Computed values

- HoCo₃B₂ (P6/mmm, No. 191): DFT (LDA) (remark: doubtful) D(E) averaged from about 0.2 eV below to about 0.2 eV above EF 2.580 states/eV per atom, electron spin polarization in an energy window around EF -81.49 %
- PuRu₃C (Pm3̄m, No. 221): DFT-HSE06 D(E) averaged from about 0.2 eV below to about 0.2 eV above EF 0.261 states/eV per atom, electron spin polarization in an energy window around EF -1.07 %, largest local magnetic moment (spin contribution) 4.185 μB
- Zr2TiMoN4 (P2/m), +1.5% biaxial strain in the (100) plane: DFT-r2SCAN D(E) averaged from about 0.2 eV below to about 0.2 eV above EF 0.312 states/eV per atom, E_strained − E_unstrained 6.855 meV per atom, average in-plane stress (σxx + σyy)/2 (tensile > 0) 6.956 GPa
- NbC (P6̄m2, No. 187), +1.6% [0001] uniaxial strain: DFT-HSE06 D(E) averaged from about 0.2 eV below to about 0.2 eV above EF 0.606 states/eV per atom
- ZrMo₂SiC₄ (P3m1, No. 156): DFT-HSE06 D(E) averaged from about 0.2 eV below to about 0.2 eV above EF 0.231 states/eV per atom
- Rb2VBr5 (I4mm), -2.4% uniaxial strain along [001], other dimensions held: WC (remark: doubtful: the average over energy may be far from the value at the Fermi level itself, and can even change the other way) D(E) averaged from about 0.2 eV below to about 0.2 eV above EF 0.807 states/eV per atom
- TaAsTe (Immm, No. 71): vdW-DF3-opt1 D(E) averaged from about 0.2 eV below to about 0.2 eV above EF 0.526 states/eV per atom
- Pd₆AuPt (P4/mmm, No. 123): DFT (LDA) D(E) averaged from about 0.2 eV below to about 0.2 eV above EF 1.912 states/eV per atom
- Mo₃Co₄Sn₂ (P3̄m1, No. 164), shear strain of +1.12% between the [11̄00] and [0001] directions: DFT-r2SCAN D(E) averaged from about 0.2 eV below to about 0.2 eV above EF 0.569 states/eV per atom, electron spin polarization in an energy window around EF 26.67 %, largest local magnetic moment (spin contribution) 1.672 μB, E_strained − E_unstrained 0.401 meV per atom, shearing stress (τ) 0.794 GPa
- V₃RhPt₄ (Amm2, No. 38): OFR2 D(E) averaged from about 0.2 eV below to about 0.2 eV above EF 1.032 states/eV per atom
- Ni4BGe (P4/mmm): M11-L D(E) averaged from about 0.2 eV below to about 0.2 eV above EF 0.491 states/eV per atom
- HfCuGa₂ (Cmcm, No. 63): r2SCAN+SOC D(E) averaged from about 0.2 eV below to about 0.2 eV above EF 0.437 states/eV per atom
- Fe₂Mn₃Pt (P3̄m1, No. 164), (0001) in-plane biaxial strain of -2.4%: DFT (LDA) D(E) averaged from about 0.2 eV below to about 0.2 eV above EF 1.085 states/eV per atom, electron spin polarization in an energy window around EF 56.56 %, largest local magnetic moment (spin contribution) 2.426 μB
- SrAlB2O6 (R-3), at 4 GPa: DFT-r2SCAN D(E) averaged from about 0.2 eV below to about 0.2 eV above EF 0.774 states/eV per atom
- In₂NbBr₆ (C2/m, No. 12): MS-B86bl D(E) averaged from about 0.2 eV below to about 0.2 eV above EF 1.049 states/eV per atom
- Ca₃Ag₂Sn (P4/mmm, No. 123), in the Ca₃Ag₂Ga lattice: revTPSS D(E) averaged from about 0.2 eV below to about 0.2 eV above EF 0.502 states/eV per atom
- PtP (R3̄m, No. 166), (0001) in-plane biaxial strain of -1.5%: TASK D(E) averaged from about 0.2 eV below to about 0.2 eV above EF 0.499 states/eV per atom, mean carrier speed at the Fermi energy 6.421 10⁵ m/s
- KZrTe2 (R3m): DFT-HSE06 D(E) averaged from about 0.2 eV below to about 0.2 eV above EF 0.483 states/eV per atom, mean carrier speed at the Fermi energy 4.716 10⁵ m/s
- Cu₂Ga₂Sn (P3̄m1, No. 164), in the Rh₂Ga₂Sn lattice: DFT (LDA) D(E) averaged from about 0.2 eV below to about 0.2 eV above EF 0.333 states/eV per atom
- Co₃Ir₂Si₅ (C2/m, No. 12): MS0 D(E) averaged from about 0.2 eV below to about 0.2 eV above EF 0.410 states/eV per atom
- AuPd₂AgSn₂ (P3m1, No. 156): rMS-RPBEl D(E) averaged from about 0.2 eV below to about 0.2 eV above EF 0.323 states/eV per atom
- Nb₅Ir (Cmmm, No. 65), P = 4 GPa: DFT-PBEsol D(E) averaged from about 0.2 eV below to about 0.2 eV above EF 0.579 states/eV per atom
- LiOsSb2O6 (R3), on the lattice of LiOsBi2O6: AM05 D(E) averaged from about 0.2 eV below to about 0.2 eV above EF 0.538 states/eV per atom
- Sc₃Rh₄Zn (R3̄m, No. 166): HLE17 D(E) averaged from about 0.2 eV below to about 0.2 eV above EF 0.333 states/eV per atom
- LaZn₃Al (I4mm, No. 107), +1.6% [110] uniaxial strain, lateral dimensions fixed: WC D(E) averaged from about 0.2 eV below to about 0.2 eV above EF 0.444 states/eV per atom, E_strained − E_unstrained 2.276 meV per atom, uniaxial stress (tension positive) 2.228 GPa
- LuCu₅ (P6/mmm, No. 191), in the LuNi₅ lattice: DFT-PBEsol D(E) averaged from about 0.2 eV below to about 0.2 eV above EF 0.501 states/eV per atom
- Ti₂ZrSe₄Te₂ (P3̄m1, No. 164): r2SCAN+D3(BJ) D(E) averaged from about 0.2 eV below to about 0.2 eV above EF 0.259 states/eV per atom
- TiIr₂Ga (I4/mmm, No. 139), -3% [001] uniaxial strain: DFT-PBEsol D(E) averaged from about 0.2 eV below to about 0.2 eV above EF 0.250 states/eV per atom, mean carrier speed at the Fermi energy 6.881 10⁵ m/s, E_strained − E_unstrained 9.895 meV per atom, uniaxial stress (tension positive) -7.651 GPa
- CrV₂CN₂ (I4/mmm, No. 139): v2-sregTM (remark: not the ground state) D(E) averaged from about 0.2 eV below to about 0.2 eV above EF 0.588 states/eV per atom, electron spin polarization in an energy window around EF -35.43 %, largest local magnetic moment (spin contribution) 1.791 μB
- Mn3FeV2Al2 (Fmmm): optPBE-vdW (remark: doubtful) D(E) averaged from about 0.2 eV below to about 0.2 eV above EF 0.739 states/eV per atom, electron spin polarization in an energy window around EF -82.03 %, largest local magnetic moment (spin contribution) 1.343 μB
- La₂TiZnAs₂O₂ (P4̄m2, No. 115): DFT-r2SCAN D(E) averaged from about 0.2 eV below to about 0.2 eV above EF 0.487 states/eV per atom
- Sc₅Sb₄O (Immm, No. 71): mBEEF D(E) averaged from about 0.2 eV below to about 0.2 eV above EF 0.327 states/eV per atom